Q: What does DFT-LDA give for layered hexagonal phase of GaN containing calcium at 12.5% and zirconium at 12.5% of the cation sites, constrained to stay flat (zero stress, one Ga36Ca6Zr6N48 special quasirandom structure (SQS)) (remark: not checked against measurements)?
A: The cell parameter a is 3.423 Å and the c is 4.639 Å.

Task: estimate the harmonic transition-state theory on r²SCAN+rVV10//rev-vdW-DF2 result for the reaction AlCl2* → AlCl* + Cl* on Al-terminated RuAl(100) (remark: the same calculation in rev-vdW-DF2 missed its lab check on barriers).
Answer: decadic logarithm of the forward rate coefficient in s⁻¹ at 200 °C 5.2, decadic logarithm of the forward rate coefficient in s⁻¹ at 300 °C 6.6, decadic logarithm of the forward rate coefficient in s⁻¹ at 400 °C 7.5 and log10 of the reverse rate coefficient in s⁻¹ per surface site at 300 °C, for unit coverages of the reacting species 10.0

Task: estimate the optB88-vdW//r²SCAN+rVV10 result for the reaction HfCl4 → HfCl3* + Cl* at a full inhibitor layer of butylphosphonic acid (bound by BuPO3H2 → PC4H10O3* + ½ H2; 5.9 per nm²), less one molecule per cell, on bare Mo(110) (1.54 nm² cell) (remark: not checked against measurements; a lower path may exist; an unconfirmed saddle; the reference layer relaxed to a lower form; the top may be a constrained point on the way into the layer).
Answer: ETS relative to the separated reactants 1.38 eV, surface reaction barrier starting from the adsorbed state 1.91 eV and change in transition-state energy due to the inhibitor (inhibited − uninhibited, most favorable site on each) 4.14 eV

Task: estimate the HSE06 ΔSCF on r²SCAN geometries result for an O atom (of a hydroxyl; neighbours Zn at 1.95 Å (which has 4 O), Zn at 1.98 Å (4 O), In at 2.28 Å (4 O); H at 1.030 Å; 1.03 Å from the defect) at interstitial H (charge -1; as a hydroxyl; nearest metals Zn at 2.3 Å, Zn at 2.3 Å, Zn at 2.4 Å, Zn at 2.5 Å and Zn at 2.7 Å) in amorphous In-Zn-O with In:Zn = 1:3 (remark: a learned potential made the glass; it may ionize in a larger cell; metals trap two of the electrons, and in HSE06 such forms are almost never as stable as charge +1; includes a lasting rearrangement of the glass; without the cell's charged background, about 0.2 eV higher per unit of positive charge).
Answer: XPS chemical shift ΔEb of the O 1s level relative to its mean in the defect-free film 0.54 eV

Q: What does optB88-vdW//rev-vdW-DF2 give for CH3CH(CH3)NCHC* → CH3C(CH3)NCHC* + H* on the Si-terminated NiSi2(111) surface (remark: not checked against measurements)?
A: The energy change of the surface reaction, each species adsorbed on its own is 0.87 eV.

Q: What does RPBE give for the Al adatom on Al/Cu-terminated D513 Cu2Al3(10-10) (ideal cut, lowest-energy termination) (remark: the same calculation in r2SCAN missed its lab check on pure metals' adatoms; this ideal face wouldn't be stable in equilibrium)?
A: The migration energy Em for motion along [010] is 0.96 eV and the Em (⊥ [010]) is 0.50 eV.

Q: What does r²SCAN+rVV10 give for non-polar orthorhombic (Pbcn) HfO2 with Al on 6.25% of the cation sites, Si on 3.12% of the cation sites and compensating vacancies on 1.56% of the O sites (stress-free, one quasi-random Hf29Al2SiO63 cell)?
A: The mean Al charge state from Bader partitioning, positive for electron loss is 2.60 e, the mean Hf charge state from Bader partitioning, positive for electron loss is 2.73 e, the mean Si charge state from Bader partitioning, positive for electron loss is 3.32 e and the mean O charge state from Bader partitioning, positive for electron loss is -1.39 e.

Q: What does LAK on r²SCAN geometries give for an O atom (bonded to 2 In, 1 Ga and 1 Zn at 1.96 to 2.18 Å) in amorphous InGaZnO4 (a-InGaZnO4) (non-defective cell, melt-quench realization 7) (remark: such values missed their lab check; a learned potential made the glass)?
A: The electric quadrupole coupling constant C_Q of the O-17 nucleus is -2.11 MHz.

Task: estimate the HSE06 (partly with r²SCAN force constants) + T-matrix and Boltzmann transport result for a F-for-N substitution (F_N) in BN [F-43m] (charge q = 0, n_def = 1×10²⁰ cm⁻³) (remark: the same calculation in r2SCAN missed its lab check; from a small supercell, whose images affect the defect strongly; rough, as a distortion around the defect is nearly unstable).
Answer: mean phonon relaxation rate due to defect scattering at 3 THz 2.5 ns⁻¹, mean phonon relaxation rate due to defect scattering at 4 THz 37 ns⁻¹, mean phonon relaxation rate due to defect scattering at 6 THz 40 ns⁻¹, mean phonon relaxation rate due to defect scattering at 8 THz 170 ns⁻¹, mean phonon relaxation rate due to defect scattering at 12 THz 77 ns⁻¹ and mean phonon relaxation rate due to defect scattering at 16 THz 140 ns⁻¹

Task: estimate the RPBE//r²SCAN+rVV10 result for the reaction AsH2* → AsH* + H* (decomposition of an adsorbed fragment; the group's H moves to a surface Ge atom that is three or more bonds from its site, and its As atom bonds to a surface Ge atom that is two bonds from its site) at the two atoms of one dimer (Ge-AsH2 and Ge-H) on otherwise adsorbate-free Si(001)-(2×1) capped by one monolayer of Ge (surface supercell of 2.36 nm²) (remark: not checked against measurements).
Answer: reaction energy to the product, at the best site found -0.18 eV

Q: What does r2SCAN meta-GGA give for an O atom (bonded to 3 Ga at 1.84 to 1.90 Å) in amorphous Ga-Zn-O with Ga:Zn = 1:2 (non-defective cell, melt-quench realization 2) (remark: such values missed their lab check; a learned potential made the glass)?
A: The electric quadrupole coupling constant C_Q of the O-17 nucleus is 4.72 MHz and the EFG asymmetry parameter η is 0.32.

Task: estimate the scalar-relativistic MP2 result for the isolated neutral Cl–Re diatomic system (lowest-energy electronic solution found, vs. two non-interacting atoms) (remark: not checked against measurements; lacks spin-orbit coupling, which matters here).
Answer: pair interaction energy at an interatomic distance of 1 Å 130.4 eV, pair interaction energy at an interatomic distance of 1.1 Å 81.58 eV, pair interaction energy at an interatomic distance of 1.2 Å 50.77 eV, pair interaction energy at an interatomic distance of 1.3 Å 31.39 eV, pair interaction energy at an interatomic distance of 1.4 Å 19.03 eV and pair interaction energy at an interatomic distance of 1.5 Å 11.08 eV